compound & case & functional & remark & ground-state spin multiplicity \\
\hline
gaseous CrOF2⁺ & cation of: difluorooxochromium & ωB97M-V//ωB97X-D3(BJ) & - & 2 \\
gaseous PtCl2 & - & ωB97M-V//PBE0-D3(BJ) & spin-orbit coupling is treated only roughly & 3 \\
gaseous Ru(OMe)2⁺ & cation of: dimethoxoruthenium & ωB97M-V//ωB97X-D3(BJ) & a ground state's spin is unsure & 2 \\
gaseous MoF4(OH) & - & ωB97M-V//PBE0-D3(BJ) & - & 2 \\
gaseous CrOF & name: fluorooxochromium & ωB97M-V//ωB97X-D3(BJ) & - & 4 \\
gaseous WCl4(OH)⁻ & anion of: tetrachloro(hydroxo)tungsten & ωB97M-V//ωB97X-D3(BJ) & - & 3 \\
gaseous Bi(OMe)2⁻ & anion of: dimethoxobismuth & ωB97M-V//ωB97X-D3(BJ) & - & 1 \\
gaseous c-C4F7⁺ & cation of: heptafluorocyclobutyl radical & ωB97M-V//ωB97X-D3(BJ) & - & 1 \\